Calculated properties

Task: estimate the rev-vdW-DF2 result for gaseous Ni3(hfac)6 (from the crystal with space group P21/c, 4 formula units per primitive cell, an ordered model of a disordered crystal).
Answer: electric dipole moment 0.94 D and average nickel–oxygen bond length 2.026 Å

Task: estimate the ωB97X-D3(BJ) result for gaseous CuO(hfac) (hfac: hexafluoroacetylacetonate).
Answer: electric dipole moment 1.32 D

Task: estimate the rev-vdW-DF2 result for gaseous Y(C5H4SiMe3)3 (C5H4SiMe3 has SMILES C[Si](C)(C)c1cc[cH-]c1) (from the crystal with space group Pbca, 8 formula units per primitive cell).
Answer: electric dipole moment 0.30 D and average yttrium–carbon bond length 2.690 Å

Task: estimate the rev-vdW-DF2 result for gaseous Ga2(C5H4N)2(Me)4 (C5H4N has SMILES [c-]1ccccn1) (from the C2/c structure with 4 formula units per primitive unit cell, ordered representation of a disordered crystal).
Answer: electric dipole moment 3.12 D, lowest harmonic frequency ω_min 26 cm⁻¹, average gallium–carbon bond length 2.003 Å and average gallium–nitrogen bond length 2.072 Å

Q: What does ωB97X-D3(BJ) give for gaseous B(CH3)(OH)2?
A: The electric dipole moment is 1.54 D.

Task: estimate the ωB97X-D3(BJ) result for gaseous SiHCl2OC(CF3)(CHC(CF3)(O)).
Answer: electric dipole moment 0.62 D

Task: estimate the ωB97M-V without VV10//ωB97X-D3(BJ) result for gaseous Ni(OH)(dmamp) (name: (1-dimethylamino-2-methyl-2-propoxo)(hydroxo)nickel).
Answer: electric dipole moment 2.73 D

Q: What does ωB97X-D3(BJ) give for gaseous Mo(CH3)3Cl?
A: The electric dipole moment is 2.43 D.